Simulation summary

compound; symmetry; theory; ΔH_f [eV/atom]
tetragonal MgCuAgSiSe4; I-4; DFT-LDA; -0.5